DFT results

Compound, Symmetry, Theory, Result
RaLa₃Sc₄O₁₂H, Pm, DFT (r2SCAN), 5d orbital population per La atom (occupied states) 1.2; band center ε_5d − E_VBM of occupied La states -2.18 eV; 4f orbital population per La atom (occupied states) 0.2; band center ε_4f − E_VBM of occupied La states -1.36 eV; 3d orbital population per Sc atom (occupied states) 1.2; band center ε_3d − E_VBM of occupied Sc states -2.20 eV
Rb₃TeF₈, I4̄2m, DFT (r2SCAN), Te-projected spin moment magnitude from a calculation with spin-orbit coupling 0.17 μ_B
UAc₃K₃S₈, R3̄m, r²SCAN+rVV10, heat of formation -2.09 eV atom⁻¹
Na₂CsBN₂, I4/mmm, DFT (r2SCAN), energy separation between the two highest valence bands 0.00 eV
Na2TlAcBr6, R3, r²SCAN shifted to the HSE06 gap + spin-orbit coupling, long-wavelength refractive index 1.83; clamped-ion dielectric permittivity ε(∞) 3.36; index of refraction n for 589 nm light 1.88; long-wavelength refractive-index anisotropy 0.026; 589 nm birefringence 0.029; Abbe number 24
Rh₉Mo₂V, P4/mmm, DFT (r2SCAN), plasma frequency 5.30 eV; root-mean-square Fermi velocity 4.78 ×10⁵ m/s; electrical resistivity times electron MFP 9.02 ×10⁻¹⁶ Ω m²; minimum plasma frequency 4.97 eV; largest principal value of ωp 5.46 eV; resistivity–mean free path product along the best axis 8.62 ×10⁻¹⁶ Ω m²
Pb₃Sr₂, P4/mbm, DFT (r2SCAN), ρλ figure of merit along the worst transport axis 23.1 ×10⁻¹⁶ Ω m²
HgCdF2, R-3m, hybrid DFT (HSE06), calculated VBM–CBM gap 0.00 eV